Simulation summary

polar Pca2_1 ZrO2(111) slab between the (0001) faces of two ruthenium electrodes shorted together, 6 cation planes thick, hcp Ru strained to fit the film, abrupt single-domain model, polarization counted from cubic fluorite, with 1/2 O removed for each outermost cation at its top interface by LDA on r2SCAN+rVV10 geometries (remark: not checked against measurements) -> shift in the average of the top and bottom electron barriers on switching the polarization from down to up -0.12 eV, areal energy difference ΔE/A (polarised up minus polarised down) -0.10 J m⁻²
a shorted capacitor of wurtzite Al0.67Sc0.33N (0001) between Ti-ended TiN(111) electrodes, 8 cation planes thick, ordered alloy with zigzag chains of the rarer cation, rock-salt TiN strained to fit the film, abrupt single-domain model, with Hf in place of all the outermost cations at its top interface by LDA on r2SCAN+rVV10 geometries (remark: not checked against measurements; the electrode is strained by up to 5.6%) -> shift in the average of the top and bottom electron barriers on switching the polarization from down to up -0.51 eV, areal energy difference ΔE/A (polarised up minus polarised down) -0.81 J m⁻²